Simulation summary

Q: What does DFT-r2SCAN give for interstitial H in amorphous In2O3 (charge -1, as a hydroxyl whose O is bonded to In at 2.21 Å, In at 2.30 Å, In at 2.37 Å, with the next O 1.75 Å from H) (remark: a learned potential made the glass; this method's wavenumbers just missed their lab check)?
A: The harmonic vibrational frequency of the O-H stretch is 3200 cm⁻¹, the r(O–H) is 0.988 Å and the Bader atomic charge of H is 0.59 e.

Task: estimate the scalar-relativistic ωB97M-V result for a two-atom system of uncharged Sn and Tl in free space (lowest state found, classical two-body scattering using the repulsive portion of V(R), COM collision energy) (remark: not checked against measurements).
Answer: momentum transfer cross-section σmt at a collision energy of 100 eV 5.88 Å², momentum transfer cross-section σmt at a collision energy of 300 eV 3.91 Å², momentum transfer cross-section σmt at a collision energy of 1000 eV 2.27 Å² and momentum transfer cross-section σmt at a collision energy of 3000 eV 1.27 Å²

Q: What does r2SCAN on r2SCAN+rVV10 geometries give for the reaction Al-O + H2O → Al-OH + H-O of one molecule with one Al-O bond in amorphous HfAl2O5 (at one 1.71 Å bond picked for a low transition state, with the attacked Al bonded to 4 O, and the leaving O to 2 Al and 1 Hf at angles of 123° and 128° to the bond) (remark: barely checked against measurements; a learned potential made the glass; other bonds change too; probably about 0.2 eV too low, to judge by coupled cluster on molecules; the search is unsure in glasses with a metal; the attacked bond doesn't fully break)?
A: The barrier height ΔE‡ relative to the infinitely separated molecule and glass is 0.32 eV and the reaction barrier measured from the molecule's most stable state beside the bond is 0.52 eV.

Task: estimate the optB88-vdW//r2SCAN+rVV10 result for bis(ethylbenzene)molybdenum adsorbed on a full inhibitor layer of acetylacetone (enol) (bound by Hacac → C5H7O2* + ½ H2; 2.7 per nm²), less one molecule per cell, on clean W(110) surface (simulation cell cross-section 1.48 nm²) (remark: not checked against measurements).
Answer: adsorption energy of the intact molecule, negative when bound -0.81 eV

Q: What does one-shot HSE06 on r2SCAN+rVV10 orbitals and geometries give for a freestanding HfO2 membrane with (110) faces and 6 cation layers, derived from the tetragonal P42/nmc polymorph (reference cell for hkl: 3.6 × 3.6 × 5.2 Å, adsorbate loading per face: 2 HF per 26 Å²) (remark: not checked against measurements; it may have no barrier to the lower form; sensitive to the arrangement of H; only metastable; the k-mesh can miss a band edge)?
A: The ionisation potential averaged over the two faces is 8.22 eV, the electron affinity E_vac − EC (avg. of both sides) is 1.69 eV and the computed band gap (counting any surface states) is 6.52 eV.

Q: What does PBE0-D3(BJ)//ωB97X-D3(BJ) give for gaseous IrH2Cl2 (name: dichlorodihydridoiridium) (remark: not checked against measurements)?
A: The vertical IP is 9.39 eV, the ionization energy (adiabatic) is 9.21 eV, the vertical electron affinity (VEA) is 2.62 eV, the EA_ad is 2.84 eV and the vertical photodetachment energy of the anion is 3.02 eV.

Q: What does transition-state theory with Eckart tunneling on ωB97M-V//ωB97X-D3(BJ) give for the gas-phase ligand-exchange reaction AlH(CH3)2 + SiH2Cl2 → AlH(CH3)Cl + SiH2ClCH3 (remark: not checked against measurements)?
A: The base-10 logarithm of the limiting high-pressure rate constant k∞ in cm³ molecule⁻¹ s⁻¹ at 100 °C is -25.0, the base-10 logarithm of the limiting high-pressure rate constant k∞ in cm³ molecule⁻¹ s⁻¹ at 200 °C is -22.9, the base-10 logarithm of the limiting high-pressure rate constant k∞ in cm³ molecule⁻¹ s⁻¹ at 300 °C is -21.5 and the base-10 logarithm of the limiting high-pressure rate constant k∞ in cm³ molecule⁻¹ s⁻¹ at 400 °C is -20.5.

Task: estimate the ωB97X-D3(BJ) result for gaseous SnO (name: tin monoxide).
Answer: Sn Hirshfeld charge 0.50 e and O Hirshfeld charge -0.50 e

Q: What does DFT-r2SCAN give for the oxygen vacancy complexed with nitrogen in the vicinity of the interface of amorphous Al2O3 with bixbyite-type In2O3(001) (in the amorphous Al2O3, 1.2 Å away from interface 1) (remark: one site in one model; a lower structure may be missing; not checked against measurements)?
A: The passivation reaction energy Er w.r.t. molecular N2, with the Fermi level midway between the VBM and CBM of In2O3 in the bixbyite structure (negative values exothermic) is 3.11 eV and the passivation reaction energy (negative if exothermic) from NH3, releasing 3/2 H2 (Fermi level at mid-gap of bixbyite In2O3) is 4.10 eV.

Task: estimate the r2SCAN+rVV10 result for wurtzite ZnO doped with Ti (2.08% of cation sites), charge-compensated by cation vacancies (2.08% of cation sites) (no applied stress, one quasirandom Zn46TiO48 supercell, single-domain homogeneous reversal by way of the h-BN-type structure) (remark: this method missed its lab check; real films switch at far lower fields).
Answer: ideal coercive field from the steepest point of the switching energy profile, forward 15.2 MV/cm and intrinsic Ec from the steepest slope of the path (backward) 15.2 MV/cm

Task: estimate the transition-state theory on rev-vdW-DF2//r2SCAN+rVV10 result for the reaction O-H* + Zr(NMe2)4 → O-Zr(NMe2)3* + HNMe2 (Zr(NMe2)4 = tetrakis(dimethylamido)zirconium) at a full inhibitor layer of (dimethylamino)trimethylsilane (bound by SiMe3(NMe2) + H* → SiC3H9* + C2H7N; 2.8 per nm²), less one molecule per cell, on a-SiO2 with an OH site density of 4.1 sites/nm² (cell footprint 1.45 nm², gas pressure set to 10 Pa) (remark: not checked against measurements; from a constrained structure, not a true saddle; one patch of a glass that a learned potential made; the slab has a lower form; with estimated vibrations).
Answer: log10 of the net rate per site in s⁻¹ at 150 °C, ignoring competing reactions -2.5, log10 of the net rate per site in s⁻¹ at 250 °C, ignoring competing reactions -3.0 and log10 of the net rate per site in s⁻¹ at 350 °C, ignoring competing reactions -3.4

Q: What does scalar-relativistic r2SCAN give for a two-atom system of uncharged Li and Cr in free space (minimum-energy electronic state among those found)?
A: The relative energy E_rel of the second-lowest vs. the lowest electronic configuration found at 0.07 Å is 0.60 eV, the relative energy E_rel of the second-lowest vs. the lowest electronic configuration found at 0.2 Å is 0.52 eV, the relative energy E_rel of the second-lowest vs. the lowest electronic configuration found at 0.25 Å is 0.21 eV, the relative energy E_rel of the second-lowest vs. the lowest electronic configuration found at 0.3 Å is 0.08 eV, the relative energy E_rel of the second-lowest vs. the lowest electronic configuration found at 0.35 Å is 0.51 eV and the relative energy E_rel of the second-lowest vs. the lowest electronic configuration found at 0.9 Å is 0.74 eV.

Task: estimate the DFT-r2SCAN result for a germanium dangling bond with two O back-bonds and one Ge back-bond near the GeO2/Ge(001) interface (model no. 2) (in the amorphous GeO2, 1.2 Å away from interface 1) (remark: one site in one model; the same calculation in HSE06 missed its lab check).
Answer: trap energy ET − EV for the +1/-1 transition, referenced to the Ge valence band 0.22 eV

Task: estimate the DFT-r2SCAN result for an O atom (bonded to 1 In and 2 Ga; 3.24 Å from the defect) at an O vacancy (charge +2; the missing O was bonded to 2 Ga and 1 Zn; nearest metals Zn at 1.9 Å, Ga at 2.1 Å, Ga at 2.7 Å, In at 3.6 Å and Ga at 3.8 Å) in glassy InGaZnO4 (remark: not checked against measurements; a learned potential made the glass; includes a lasting rearrangement of the glass; without the cell's charged background, about 0.2 eV higher per unit of positive charge; with the core hole its sign may differ).
Answer: O 1s binding energy shift without final-state effects, relative to the O average in the defect-free film 0.62 eV and O 1s BE shift (initial state only, same atom, defective minus pristine) 0.32 eV

Q: What does detailed balance with unit sticking on r2SCAN+rVV10//rev-vdW-DF2 give for Mo(110) with adsorbed BHI2 (remark: the same calculation in rev-vdW-DF2 missed its lab check on binding energies; some starts fell apart, so it may be short-lived)?
A: The log10 of the rate constant for desorption in s⁻¹ at 200 °C is 0.9, the log10 of the rate constant for desorption in s⁻¹ at 300 °C is 3.6 and the log10 of the rate constant for desorption in s⁻¹ at 400 °C is 5.4.

Q: What does DFT-PBEsol give for Zn-W co-doped m-ZrO2 (P21/c), 3.12 cat% Zn and 3.12 cat% W (fully relaxed Zr30ZnWO64 supercell, one special quasi-random structure) (remark: not checked against measurements)?
A: The mean optical dielectric constant is 5.38.

Q: What does DFT-PBEsol give for Mo self-diffusion along the coincidence interface of Mo(110) with bcc Ta(110) (9:8 interface supercell, azimuthal rotation 19.5°, misfit strain of 1.1% and 1.1% taken up by Ta) (remark: the same calculation in r2SCAN missed its lab check; an idealized interface; metastable, as the host can rebuild around the defect; an atom of the conductor has entered the other material)?
A: The migration activation energy of Mo monovacancies along [-111] is 2.63 eV and the migration activation energy of Mo monovacancies along [1-12] is 2.63 eV.

Q: What does r2SCAN-D4/SMD//B3LYP-D4 with 12 explicit outer waters give for the aqueous equilibrium [Mg(H2O)6]²⁺ + H3SiO4⁻ ⇌ [Mg(H3SiO4)(H2O)5]⁺ + H2O (ligand, in any protonation state: silicate) (remark: the same calculation in ωB97M-V/SMD missed its lab check; the method's mean absolute error on like measurements is 1.9 log units)?
A: The log10 of the stability constant at 25 °C is 1.1.

Task: estimate the r2SCAN+rVV10 result for rutile TiO2 with 2 Al for Ti and 1 O vacancy in 16 formula units (lowest arrangement found, (100) film at -2% biaxial strain, space group Cm, the ideal rutile cell's axes) (remark: not checked against measurements; the rutile cell can't hold a distortion that may lower it; undoped rutile TiO2 comes out much too soft; includes local shifts around the defects).
Answer: average a-axis polar displacement of titanium atoms 0.036 Å, average Ti polar off-centering along b 0.033 Å, mean polar displacement Δ_Ti along c 0.000 Å and ionic polarisation using formal charges 7.8 μC/cm2

Q: What does CCSD(T)//ωB97X-D3(BJ) give for the gas-phase dissociation TeCl(OMe) → Te(OMe) + Cl (remark: not checked against measurements)?
A: The bond dissociation energy at 0 K is 2.72 eV.

Q: What does RPBE//rev-vdW-DF2 give for the reaction Ru(dmpd)* → Ru* + dmpd* on Ru(10-11) (dmpd: 2,4-dimethylpentadienyl) (remark: this method puts whole depositions too far uphill)?
A: The ΔEr (each adsorbed species calculated separately) is 0.01 eV.

Task: estimate the ωB97X-D3(BJ) result for the homogeneous gas-phase silylation step MoO2F2 + SiHCl3 → MoO2(SiCl3)F + HF.
Answer: R_Mo–F (reacting bond in reactant 1) 1.84 Å, BO_Mayer(Mo–F) of the reacting bond in reactant 1 0.82, Hirshfeld charge of Mo in the first reactant 1.10 e, length of the reacting H–Si bond in the second reactant 1.47 Å and BO_Mayer(H–Si) of the reacting bond in reactant 2 0.94

Task: estimate the RPBE on rescaled r2SCAN geometries result for one additional H atom incorporated in an amorphous TiN matrix (in one cell, at the highest saddle of the easiest endless path, with nearby atoms N 1.40, Ti 1.78, Ti 2.26 Å away, without zero-point energy) (remark: not checked against measurements; for H in metallic glasses such barriers are mostly above the measured ones; a learned potential made the glass).
Answer: per-atom activation energy of the permeation coefficient with H2 gas as the reference state 1.38 eV and Ea,diff 1.75 eV

Task: estimate the rev-vdW-DF2 result for the reaction Al(EtCp)(CH3)* → Al(CH3)* + (EtCp)* on Al-terminated RuAl(100) (remark: this method missed its lab check; only an estimate, as no saddle converged).
Answer: activation energy (Ea) relative to the adsorbed reactant state 0.89 eV